Calculated properties

Within LAK, V2SnO6 in P-31m (spins alternating (0001) planes) (remark: doubtful: it includes the strain energy of another functional's geometry) is found to have a ΔE with respect to the FM-initialized state of 6.39 meV per V atom.

Within r²SCAN+rVV10, monoclinic HfZr₂VN₄ in C2 (no spin) (remark: doubtful: it includes the strain energy of another functional's geometry) is found to have a ΔE with respect to the FM-initialized state of 523.9 meV per V atom.

trigonal VPt₃Se₄Te₄ in P3m1 (no spin) was studied in r2SCAN (remark: doubtful: it includes the strain energy of another functional's geometry), where its ΔE with respect to the FM-initialized state equals 404.4 meV per V atom.

Within LDA, tetragonal Ba₃V₂O₇ in I4/mmm (no spin) (remark: doubtful: it includes the strain energy of another functional's geometry) is found to have a ΔE with respect to the FM-initialized state of -37.25 meV per V atom.